transition-state theory on r2SCAN+rVV10 predicts that tricarbonyl(2,3-dimethylbutadiene)ruthenium adsorbed on a full inhibitor layer of butanal (bound by butanal → C4H7O* + ½ H2; 3.8 per nm²) on clean (0001) surface of ruthenium (surface cell area 1.57 nm², p = 10 Pa) (remark: not checked against measurements; with estimated vibrations) has a log10 of the equilibrium fractional coverage by the intact molecule, ignoring reactions (250 °C) of -9.5.
transition-state theory on HSE06-D3(BJ)//r2SCAN+rVV10 gives bis(cyclopentadienyl)dimethylhafnium adsorbed on a full inhibitor layer of acetic acid (bound by AcOH + OH* → C2H3O2* + H2O; 3.4 per nm²) on amorphous SiO$_{2}$ surface with an OH density of 4.1 nm⁻² (surface cell area 1.45 nm², p = 10 Pa) (remark: not checked against measurements; one patch of a glass that a learned potential made; the slab has a lower form; with estimated vibrations) a log10 of the equilibrium fractional coverage by the intact molecule, ignoring reactions (250 °C) of -7.1.
transition-state theory on optB88-vdW//r2SCAN+rVV10 gives bis(cyclopentadienyl)dihydridomolybdenum adsorbed on a full inhibitor layer of bis(dimethylamino)dimethylsilane (bound by SiMe2(NMe2)2 → SiC4H12N* + C2H6N*; 1.3 per nm²) on clean (110) surface of tungsten (surface cell area 1.48 nm², p = 10 Pa) (remark: not checked against measurements; with estimated vibrations) a log10 of the equilibrium fractional coverage by the intact molecule, ignoring reactions (250 °C) of -6.1.
transition-state theory on HSE06-D3(BJ)//r2SCAN+rVV10 predicts that (cyclopentadienyl)tris(dimethylamido)hafnium adsorbed on a full inhibitor layer of acetic acid (bound by AcOH + NH2* → C2H3O2* + NH3; 4.3 per nm²) on amorphous Si$_{3}$N$_{4}$ with surface densities of 4.3 NH$_{2}$ and 4.3 NH per nm² (surface cell area 1.16 nm², p = 10 Pa) (remark: not checked against measurements; one patch of a glass that a learned potential made; the slab has a lower form; with estimated vibrations) has a log10 of the equilibrium fractional coverage by the intact molecule, ignoring reactions (250 °C) of -7.5.
transition-state theory on r2SCAN+rVV10 gives RuO4 adsorbed on a full inhibitor layer of (dimethylamino)dimethyl(octyl)silane (bound by SiMe2(nOct)(NMe2) → SiC12H28N* + ½ H2; 1.3 per nm²) on clean (111) surface of copper (surface cell area 1.48 nm², p = 10 Pa) (remark: not checked against measurements; with estimated vibrations) a log10 of the equilibrium fractional coverage by the intact molecule, ignoring reactions (250 °C) of 0.0.
transition-state theory on r2SCAN+rVV10 gives CF3C2H4SH adsorbed on amorphous Al$_{2}$O$_{3}$ surface with an OH density of 7.2 nm⁻² (surface cell area 1.11 nm², p = 10 Pa) (remark: not checked against measurements; one patch of a glass that a learned potential made; the slab has a lower form) a log10 of the equilibrium fractional coverage by the intact molecule, ignoring reactions (250 °C) of -5.4.